crystal & space group & case & theory & result \\
\hline
CuGeSe$_2$ & R-3m & - & GGA-PBEsol & average DOS within approximately ±0.2 eV of the Fermi level 0.543 states/eV per atom \\
SnHgPb$_2$S$_4$ & Pmm2 & - & SCAN & average DOS within approximately ±0.2 eV of the Fermi level 0.098 states/eV per atom \\
ZnAu$_5$Ag$_4$ & P2/m & +1% axial strain along [100] at fixed cross-section & r²SCAN & average DOS within approximately ±0.2 eV of the Fermi level 0.264 states/eV per atom \\
Ag$_3$RhLa$_4$ & Pmm2 & -2.25% biaxial strain in (100), no Poisson relaxation & HSE & average DOS within approximately ±0.2 eV of the Fermi level 0.635 states/eV per atom; strain-induced change in total energy 11.34 meV per atom; average in-plane normal stress (+ tensile, − compressive) -3.069 GPa \\